First-principles data

bare TiN(100) surface, reaction MoO2Cl2 → MoO2Cl* + Cl* at a full inhibitor layer of iodoethane (bound by EtI → C2H5* + I*; 1.7 per nm²), less one molecule per cell,, simulation cell cross-section 1.78 nm² by r2SCAN+rVV10 (remark: an unconfirmed saddle; its electronic state is in doubt) → Bader net atomic charge of the reacting Ti at the saddle point 1.87 e, Bader net atomic charge of the reacting Mo at the saddle point 1.73 e, Bader net atomic charge of the reacting Cl at the saddle point -0.69 e
clean C54-TiSi2(001) surface, reaction C6H6N* + H2O → aniline + OH* at a full inhibitor layer of aniline (bound by aniline → C6H6N* + H*; 4.5 per nm²), simulation cell cross-section 1.57 nm² by r2SCAN+rVV10 (remark: the saddle may be that of another motion; the slab has a lower form) → Bader net atomic charge of the reacting Ti at the saddle point 1.44 e, Bader net atomic charge of the reacting N at the saddle point -1.31 e, Bader net atomic charge of the reacting O at the saddle point -1.24 e, Bader net atomic charge of the reacting H at the saddle point 0.61 e
bare (0001) face of ruthenium, reaction TiBr4 → TiBr3* + Br* at a full inhibitor layer of (dimethylamino)trimethylsilane (bound by SiMe3(NMe2) → SiC5H14N* + ½ H2; 1.9 per nm²), less one molecule per cell,, simulation cell cross-section 1.57 nm² by r2SCAN+rVV10 (remark: an unconfirmed saddle; the inhibitors move aside, over an unknown barrier) → Bader net atomic charge of the reacting Ti at the saddle point 1.49 e, Bader net atomic charge of the reacting Br at the saddle point -0.49 e